Computed values

According to r2SCAN+rVV10, TlCl in Pm-3m has an average electron effective mass of 0.25 m_e. In experiments on it, the electron mass is 0.56 m_e (polaron mass, cyclotron resonance).
At the r2SCAN+rVV10 level, tungsten diselenide in P-6m2, hexagonal shows an average electron effective mass of 0.63 m_e.
According to r²SCAN, Ge3 Ir2 Te3 in R-3, rhombohedral has an average electron effective mass of 0.32 m_e.
At the r2SCAN+rVV10 level, C$_{10}$H$_{10}$Cl$_{2}$N$_{6}$O in P-1, triclinic shows an average electron effective mass of 9.20 m_e.
At the r²SCAN level, Ca3 P6 Si4 in P2$_{1}$/m, monoclinic shows an average electron effective mass of 0.56 m_e.
According to r²SCAN, Cs1 F4 Rb1 Sr1 in I4mm, tetragonal has an average electron effective mass of 0.52 m_e.
According to r2SCAN+rVV10, K3NbS4 in Pnma has an average electron effective mass of 2.50 m_e.
At the r²SCAN level, BaSr3Ti4O12 in P4/mmm shows an average electron effective mass of 0.71 m_e.
According to r2SCAN+rVV10, Br6 Fr2 Pd1 in Fm-3m, cubic has an average electron effective mass of 0.64 m_e.
According to r2SCAN+rVV10, Cl2 Dy1 Ge1 Y1 in P3m1, trigonal has an average electron effective mass of 0.30 m_e.
According to r²SCAN, Nb2 Ru3 Si2 in R3m, rhombohedral has an average electron effective mass of 0.30 m_e.
At the r2SCAN+rVV10 level, Bi1 Cl6 Li1 Pb1 in P-31c, trigonal shows an average electron effective mass of 0.97 m_e.